With r²SCAN, we obtain for a two-dimensional crystal of Ge8Se3STe4 (remark: doubtful: it includes the strain energy of another functional's geometry) a mixing energy relative to isostructural Ge2SeTe and Ge2STe sheets of -0.831 meV/atom.